Simulation summary

Formula, Symmetry, System, Functional, Result
LiCdInSe3, Cm, -, r2SCAN, volume 27.1 Å³ per atom
ordered Sn₀.₂₅Si₀.₇₅, "Pmmn, orthorhombic", -, r2SCAN, volume 23.4 Å³ per atom
CoNiP, "P4/nmm, tetragonal", -, PBEsol, elastic constant C33 453.0 GPa; elastic constant C44 54.28 GPa; Poisson's ratio (Hill average) 0.341; longitudinal speed of sound in a polycrystal 6.627 km/s; transverse speed of sound in a polycrystal 3.256 km/s; elastic Debye temperature 492.2 K
LiIBr₂, "P6₃/mmc, hexagonal", +1% uniaxial strain along [1-100], r2SCAN, lattice constant a 4.253 Å; lattice constant c 16.31 Å; density 3.844 g/cm³; mean distance to the nearest neighbour 2.741 Å; shortest distance from Br to its first shell of neighbours 2.726 Å; longest distance from Br to its first shell of neighbours 2.810 Å